| compound | case | method | remark | 300 °C reverse rate constant per site at unit coverages, log10(k/s⁻¹) |
|---|---|---|---|---|
| the reaction MoO* → Mo* + O* on Mo(110) precovered with 7.1 C per nm² | 1.12 nm² cell | harmonic transition-state theory on rev-vdW-DF2 | this method missed its lab check on clean surfaces' barriers; the surface itself rearranges; the layer rearranges into a lower form than its reference; the layer has a lower arrangement that the search missed; the layer rearranges into a higher form than its reference, and a lower one may exist; the search may have missed a lower arrangement of the layer; may include a further rebuilding of the surface; only an estimate, as no saddle converged | 5.0 |